Calculated properties

Calculations on the reaction IrF* → Ir* + F* on Ir(111) precovered with 3.9 CO per nm² (1.03 nm² cell) with rev-vdW-DF2 yield an iridium-fluorine distance in the activated complex (bond being broken) of 2.21 Å, a magnitude of the imaginary vibrational wavenumber at the saddle point, slab kept rigid of 6 cm⁻¹, a net adsorbate charge at the transition state from Bader analysis of -0.39 e and a change in forward activation energy on including zero-point energy of -0.02 eV.